alpha-MnO2, start: r²SCAN | G0W0 from r²SCAN | G0W0 quasiparticle band gap (r2SCAN starting point): 2.17 eV | smallest same-spin direct gap from G0W0 on top of r²SCAN: 2.30 eV | CBM spin splitting (G0W0, r²SCAN starting point): 0.00 eV | spin splitting ΔE_VBM (G₀W₀/r²SCAN): 0.00 eV; vs lab value: band gap = 1.3 eV (α)
FeCrF6 [R-3, no. 148], start: r²SCAN | G0W0 from r²SCAN | G0W0 quasiparticle band gap (r2SCAN starting point): 3.71 eV | smallest same-spin direct gap from G0W0 on top of r²SCAN: 3.75 eV | CBM spin splitting (G0W0, r²SCAN starting point): 2.32 eV | spin splitting ΔE_VBM (G₀W₀/r²SCAN): 1.66 eV
CaCoTc2O6 [R3, no. 146], start: r²SCAN | G0W0 from r²SCAN | G0W0 quasiparticle band gap (r2SCAN starting point): 1.76 eV | smallest same-spin direct gap from G0W0 on top of r²SCAN: 2.01 eV | CBM spin splitting (G0W0, r²SCAN starting point): 0.28 eV | spin splitting ΔE_VBM (G₀W₀/r²SCAN): 0.08 eV
BaMn(TeO3)2 [R-3, no. 148], start: r²SCAN | G0W0 from r²SCAN | G0W0 quasiparticle band gap (r2SCAN starting point): 4.16 eV | smallest same-spin direct gap from G0W0 on top of r²SCAN: 4.25 eV | CBM spin splitting (G0W0, r²SCAN starting point): 0.00 eV | spin splitting ΔE_VBM (G₀W₀/r²SCAN): 0.00 eV
ZnVF4 [I41md, no. 109], start: r²SCAN | G0W0 from r²SCAN | G0W0 quasiparticle band gap (r2SCAN starting point): 3.68 eV | smallest same-spin direct gap from G0W0 on top of r²SCAN: 3.72 eV | CBM spin splitting (G0W0, r²SCAN starting point): 0.00 eV | spin splitting ΔE_VBM (G₀W₀/r²SCAN): 0.00 eV
CdI2-type TiCl2 [P-3m1], start: r²SCAN | G0W0 from r²SCAN | G0W0 quasiparticle band gap (r2SCAN starting point): 1.98 eV | smallest same-spin direct gap from G0W0 on top of r²SCAN: 2.16 eV | CBM spin splitting (G0W0, r²SCAN starting point): 0.00 eV | spin splitting ΔE_VBM (G₀W₀/r²SCAN): 0.00 eV
Na2NiFeO4 [P-1, no. 2], start: r²SCAN | G0W0 from r²SCAN | G0W0 quasiparticle band gap (r2SCAN starting point): 1.04 eV | smallest same-spin direct gap from G0W0 on top of r²SCAN: 1.30 eV | CBM spin splitting (G0W0, r²SCAN starting point): 0.00 eV | spin splitting ΔE_VBM (G₀W₀/r²SCAN): 0.00 eV
rutile FeF2, start: r²SCAN | G0W0 from r²SCAN | G0W0 quasiparticle band gap (r2SCAN starting point): 4.08 eV | smallest same-spin direct gap from G0W0 on top of r²SCAN: 4.32 eV | CBM spin splitting (G0W0, r²SCAN starting point): 0.00 eV | spin splitting ΔE_VBM (G₀W₀/r²SCAN): 0.00 eV
NiCoO2 [R-3m], start: r²SCAN | G0W0 from r²SCAN | G0W0 quasiparticle band gap (r2SCAN starting point): 1.99 eV | smallest same-spin direct gap from G0W0 on top of r²SCAN: 2.51 eV | CBM spin splitting (G0W0, r²SCAN starting point): 0.35 eV | spin splitting ΔE_VBM (G₀W₀/r²SCAN): 1.11 eV